HSE06 ΔSCF on r²SCAN geometries gives a S–W defect pair (S_O–W_Hf) in baddeleyite-type HfO2 (charge +2, on the O site with 3 Hf at 2.04 to 2.14 Å, atom: S with 1 W at 2.28 Å, 4 Hf at 2.43 to 3.21 Å and 7 O at 2.60 to 2.92 Å, part of the defect) (remark: such values missed their lab check, which had only other elements) a S 2p BE shift referenced to the sulfur-on-oxygen defect with charge 0 of 1.09 eV.